Computed values

1. near-interface Si dangling bond (three O neighbours) with an extra S, SiO₂ on Si(110), 4.3 angstroms inside the SiO₂ (amorphous) from interface 2: HISS (remark: one site in one model; a lower structure may be missing; the same calculation in HSE06 missed its lab check) Fermi energy relative to the Si VBM at which charge states 0 and -1 are equally stable 0.94 eV
2. O vacancy near the interface of HfO2/SiO2 on Si(001) (model 2), 0.3 Å into amorphous HfO₂ from interface 3 (the second SiO₂/HfO₂ interface), site bonded to 3 Hf: TASK (remark: one site in one model; one charge is only metastable; the defect moves or rebonds away from this site; not converged with the cell's size; a lower structure may be missing; the same calculation in HSE06 missed its lab check) Fermi energy relative to the Si VBM at which charge states +2 and +1 are equally stable 3.15 eV